First-principles data

- cubic perovskite NbSrO3 (Pm-3m, #221), dilute Mn solute: r2SCAN (remark: it replaces Nb; with a chemical potential of -0.12 eV for the replaced atom) solution energy relative to the elemental solute 0.42 eV
- CoSn (P6/mmm), dilute In solute: r2SCAN (remark: it replaces Sn; with a chemical potential of 0.0 eV for the replaced atom) solution energy relative to the elemental solute -0.24 eV
- Co2EuAs2 (I4/mmm, #139), dilute Sr solute: r2SCAN (remark: it replaces Eu; with a chemical potential of -2.47 eV for the replaced atom) solution energy relative to the elemental solute -2.10 eV
- HgTe (F-43m, #216), dilute Ni solute: r2SCAN+rVV10 (remark: it replaces Hg; with a chemical potential of -0.32 eV for the replaced atom) solution energy relative to the elemental solute 0.39 eV